Calculated properties

According to HSE06+D3(BJ), an isolated sheet of Ta2W2S7Se (Cm, No. 8) (2 layers thick) has a calculated energy band gap of 0.33 eV.
According to hybrid DFT (HSE06), the (10-10) surface of MgSn5 (P-62m, No. 189) (19.7 Å thin film) has a calculated energy band gap of 0.00 eV.